- magnesium cadmium zinc oxide (MgCd2Zn2O5) in #9: hybrid DFT (HSE06) ρ_calc 5.629 g/cm3, mean nearest-neighbor separation 2.017 Å, cell length a 5.868 Å, b-axis lattice constant 16.90 Å, c-axis length 5.791 Å, conventional unit-cell parameter β 109.1 °
- MnFe4Pt3 intermetallic in #6, -1% (001) biaxial strain: DFT (r2SCAN) cell volume per atom 13.6 Å3/atom
- Ba4PtSeI2 in #10, cell parameters taken from Ba4PtSI2: DFT (r2SCAN) density of states within about 0.2 eV of the Fermi energy 0.664 states/eV per atom
- Hf2Zr2S5Se3 in #6: HSE06+D3 computed VBM–CBM gap 1.17 eV
- sodium silver thallium fluoride (Na2AgTlF6) in #146, 5 GPa: hybrid DFT (HSE06) conduction-band effective mass 0.60 m_0
- strontium vanadium fluoride (SrVF6) in #166, ferromagnetic: LDA+U computed VBM–CBM gap 1.57 eV
- rubidium silver yttrium fluoride (Rb2AgYF6) in #225: DFT (PBEsol) median ħω of optical transitions 12.86 eV
- Hf3Si5C8 in #156: HSEsol computed VBM–CBM gap 1.82 eV
- silver silicide (Ag5Si) in #38: DFT (r2SCAN) cell length a 4.684 Å, b-axis lattice constant 2.864 Å, c-axis length 15.13 Å, ρ_calc 9.282 g/cm3, mean nearest-neighbor separation 2.853 Å, d_min(Si–first shell) 2.846 Å
- In8Al2P8BiSb in #6: DFT (r2SCAN) cell length a 7.313 Å, b-axis lattice constant 4.234 Å, c-axis length 17.37 Å, ρ_calc 4.836 g/cm3, mean nearest-neighbor separation 2.527 Å, conventional unit-cell parameter β 97.99 °
- anosovite-type Ta3N5: DFT (PBEsol) conduction-band effective mass 0.38 m_0
- vanadium nickel sulfide (VNi4S4) in #121, cell parameters taken from HfNi4S4: DFT (r2SCAN) mean nearest-neighbor separation 2.260 Å, average distance from the V site to its 10 nearest neighbors 2.501 Å
- Cu2CdSiS2Se2 in #42: MACE-MPA-0 (machine-learned potential) polycrystalline shear modulus in the Voigt-Reuss-Hill approximation 22.73 GPa, E_VRH 60.79 GPa, ν (Hill average) 0.337, aggregate compressional wave velocity VP 4.413 km/s, polycrystalline shear wave velocity 2.187 km/s, θD from elastic constants 263.3 K
- strontium nickel oxide (Sr2NiO4) in #139, ferromagnetic: DFT (PBEsol) cell volume per atom 12.5 Å3/atom
- BeZnHg3Te5 in Pm, -3% biaxial strain in the (001) plane: DFT (PBEsol) cell volume per atom 29.5 Å3/atom
- Au5Cu in P-62m: DFT (r2SCAN) formation energy 0.00 eV per atom
- CdSnBi2 intermetallic in #59: revTPSS (remark: doubtful: it includes the strain energy of another functional's geometry) formation energy 0.03 eV per atom
- Ta2Pt9Ni intermetallic in #123: hybrid DFT (HSE06) density of states within about 0.4 eV of the Fermi energy 0.323 states/eV per atom, spin polarization ratio near the Fermi energy -25.30 %, max. atomic spin moment ms 1.041 μB
- Mg3Pb4S7 in R-3m, at 6 GPa: DFT (r2SCAN) volume change -7.604 %
- In4BPSb4 in #160: DFT (PBEsol) computed VBM–CBM gap 0.00 eV
- MgAg2SiTe4 in I-42m, -0.5% uniaxial strain along [110]: DFT (PBEsol) cell volume per atom 30.4 Å3/atom
- Zr6FeGa5 intermetallic in #71: hybrid DFT (HSE06) density of states within about 0.4 eV of the Fermi energy 0.502 states/eV per atom, spin polarization ratio near the Fermi energy 3.68 %, max. atomic spin moment ms 2.917 μB
- C22H12O4 in #2: r²SCAN+rVV10 computed VBM–CBM gap 2.09 eV
- magnesium thallium aluminum telluride (MgTlAlTe4) in #82: DFT (PBEsol) incompressibility 27 GPa
- silver hafnium tungsten oxide (Ag2HfWO6) in #146: MGGAC median ħω of optical transitions 6.977 eV
- mercury tin sulfide (Hg4SnS5) in #166: r²SCAN+rVV10 density of states within about 0.2 eV of the Fermi energy 0.225 states/eV per atom
- strontium titanium fluoride (SrTiF6) in #166: DFT (r2SCAN) formation energy -3.93 eV per atom
- barium manganese osmium oxide (BaMnOsO6) in #149, FM configuration: AM05 magnetic moment per atom 0.28 μ_B/atom
- Mn2Al3Ga3 intermetallic in #35: DFT (PBEsol) magnetic moment per atom 0.44 μ_B/atom
- Zn2Pd3Pt3 in Pmmm: SevenNet-0 (machine-learned potential) formation energy -0.33 eV per atom
- magnesium zinc mercury telluride (MgZn3Hg2Te6) in #5, -0.8% (001) biaxial strain: PET-OMAD-S (machine-learned potential) cell volume per atom 30.8 Å3/atom
- H2TeNF5 in #4: MS2 (remark: doubtful: it includes the strain energy of another functional's geometry) formation energy -1.38 eV per atom